Simulation summary

| formula | system | functional | positron annihilation lifetime in palladium monovacancies [ps] |
|---|---|---|---|
| delafossite palladium cobalt oxide | vacancy: Pd | two-component LDA, unrelaxed | 189 |